Simulation summary

At the HSE06 level, AgMgP [P4/nmm] (remark: without LO-TO splitting) shows a highest optical phonon frequency at Γ of 333 cm-1.
At the HSE06 level, Sn<sub>4</sub>Se<sub>2</sub>STe [Cmmm] shows an E<sub>f</sub> of -0.3 eV atom⁻¹.
At the PBEsol level, AlNb2C2 [Immm] shows a min. optical phonon freq. at Γ (imag. as negative) of 176.6 cm-1.
According to r2SCAN-L, BaAsH [R3m] has a volume of 26 A^3/atom.